amorphous In-Zn oxide (In:Zn = 1:1), Zn atom (bonded to 4 O; 3.73 Å from the defect) at an O vacancy (charge 0; the missing O was bonded to 1 In and 2 Zn; nearest metals Zn at 1.4 Å, Zn at 1.7 Å, In at 1.9 Å, Zn at 3.4 Å and Zn at 3.5 Å) / LAK on r²SCAN geometries (remark: such values missed their lab check; a learned potential made the glass) / nuclear quadrupole coupling constant C_Q of ⁶⁷Zn 23.3 MHz